Calculated properties

Calculations on the Ga vacancy (V_Ga) near the Al2O3/Ga-terminated GaAs(001) interface (9.0 Å into the GaAs from interface 2, the lower cation-terminated (001) face of GaAs against Al2O3, at a site bonded to 4 As) with HSE06 hybrid DFT (remark: one site in one model; shallow levels aren't counted; the defect moves or rebonds away from this site) yield a charge state with minimum formation energy at the GaAs VBM of 1 e and an equilibrium charge state with E_F at the conduction band edge of GaAs of -3 e.